Within r2SCAN+U and HSE06, BaMo2O16P4 (#14) is found to have a static ε_r of 10.